First-principles data

r2SCAN+rVV10 gives orthorhombic Cd3TeSe2 in Fdd2 a B/G of 3.52, a speed of sound (longitudinal) of 3.48 km/s, a transverse sound velocity of 1.58 km/s, a mean sound speed of 1.78 km/s, a θD of 170 K and a minimal lattice thermal conductivity (k_min) of 0.38 W/m-K. DFT (r2SCAN) gives Chevrel-phase TlMo6Se8 a real part ε1 of the complex permittivity for 633 nm light of 16 and an imaginary part of the dielectric constant at a wavelength of 633 nm of 5.5.